Simulation summary

adsorbed CH3F on unpassivated Si(100) with a p(2×2) buckled-dimer reconstruction, molecularly adsorbed at 0.85 per nm² | r²SCAN+rVV10 | minimum F-Si distance between adsorbate F and surface Si: 2.03 Å | maximum adsorption-induced C–F bond length change: 0.071 Å | maximum adsorption-induced C–H bond length change: -0.006 Å
atomic F adsorbed on Si-terminated tetragonal MoSi2(112) precovered with 14.5 F per nm², cell cross-section 1.24 nm^2 | rev-vdW-DF2 (remark: the surface itself rearranges; the layer has a lower arrangement that the search missed; may include a further rebuilding of the surface) | nearest surface Si distance from adsorbate F: 1.80 Å